First-principles data

BEEF-vdW gives HfMnCoSn (F-43m) (remark: without LO-TO splitting) a highest optical phonon frequency at Γ of 240 cm-1.
DFT (r2SCAN) predicts that TaNb6WC4 (P3m1) (under biaxial strain of +1% in the (0001) plane, other dimensions fixed) has a density of states within about 0.4 eV of the Fermi energy of 0.389 states/eV per atom, a strain energy of 5.097 meV/atom and an average in-plane stress (tensile positive) of 5.749 GPa.
DFT (r2SCAN) predicts that KCaPO4 (P21/c) has a conduction-band effective mass of 0.58 m0.
rev-vdW-DF2 predicts that Hf3Zr2SSe9 (P3m1) (remark: doubtful: the gap is so narrow that the bands may be inverted) has a conduction-band effective mass of 0.43 m0.